| Crystal | Symmetry | Functional | Result |
|---|---|---|---|
| Bi2Te | P-3m1 | r2SCAN+D4 | density 8.52 g/cm³; energy above competing phases 6 meV/atom; states at Fermi level 0.04 per eV per atom |
| ScRh3B | Pm-3m | anisotropic Eliashberg theory in PBEsol | superconducting temperature by anisotropic Eliashberg theory 0.0 K |
| Au2Rh2Ac3 | Cmmm, orthorhombic | r2SCAN meta-GGA | density 11.65 g/cm³; energy above competing phases 72 meV/atom; cohesive energy 4.79 eV/atom; states at Fermi level 0.64 per eV per atom |
| SnBa3O5 | I4cm, tetragonal | r2SCAN+rVV10 | volume 18.3 Å³/atom |
| BaThN2 | P63/mmc | r2SCAN+rVV10 | magnetic moment 0.00 μB/atom |
| ScNa3Br6 | C2, monoclinic | DD-r2SCANH with spin-orbit coupling | excess of the least direct gap over the band gap by DD-r2SCANH 0.14 eV |
| GeNbS2 | P63/mmc | DFT (PBE) | density 4.82 g/cm³; energy above competing phases 103 meV/atom; cohesive energy 4.96 eV/atom; states at Fermi level 0.36 per eV per atom |
| Pb3Zn17S17 | P3m1 | r2SCAN meta-GGA | density 4.91 g/cm³; energy above competing phases 25 meV/atom; cohesive energy 3.14 eV/atom; states at Fermi level 0.04 per eV per atom |